Simulation summary

Pb3K (Pm-3m)
functional: GGA-PBE
calculated energy gap: 0.00 eV

CuCa2Ge (Amm2), Cd(Cu), 25% Cd doping
functional: revPBE
electronic DOS in a window of about ±0.4 eV centered on the Fermi energy: 0.634 states/eV per atom

Al2Ga3As5 (R3m), neutral Va(Al) (site 2 of 2), 40-atom cell, chemical potentials of the pure elements
functional: GGA-PBE
formation energy E_f: 3.56 eV

PtRu5 (P-6m2), with +1.5% equibiaxial strain applied parallel to (0001)
functional: GGA-PBEsol
electronic DOS in a window of about ±0.4 eV centered on the Fermi energy: 0.980 states/eV per atom

CdI2-type MgBr2 (P-3m1), sheet, 2 layers
functional: HSE06@PBE
ionization energy: 8.12 eV

(100) AlB2N2P surface (Imm2), 7.7 Å thick
functional: GGA-PBEsol
electronic DOS in a window of about ±0.2 eV centered on the Fermi energy: 0.143 states/eV per atom

dimanganese phosphide (Mn2P) (P-62m), (10-10) slab, 15.6 Å thick
functional: GGA-PBEsol
average nearest-neighbour interatomic distance: 2.285 Å
vertical distance between the film's topmost and bottommost nuclei: 14.17 Å
minimum interatomic distance: 2.219 Å

Co3Ir3HfAs4 (Amm2)
functional: WC
electronic DOS in a window of about ±0.4 eV centered on the Fermi energy: 0.632 states/eV per atom

GaAlAg2O4 (P2/m)
functional: GGA-PBEsol
mixing enthalpy with respect to R-3m AgGaO2 and R-3m AgAlO2: 6.461 meV/atom

silver bifluoride (AgHF2) (R-3m), (11-20) slab, 5.5 Å thick
functional: DFT-LDA
remark: doubtful: it includes the strain energy of another functional's geometry
surface energy: 0.32 J/m^2

wilkmanite (Ni3Se4) (C2/m), S substituting for Se (5-fold site), 12.5% S
functional: r²SCAN
electronic DOS in a window of about ±0.4 eV centered on the Fermi energy: 0.611 states/eV per atom

Na6O2ClI (P4/mmm)
functional: GGA-PBE
volume per atom: 20.0 Å^3/atom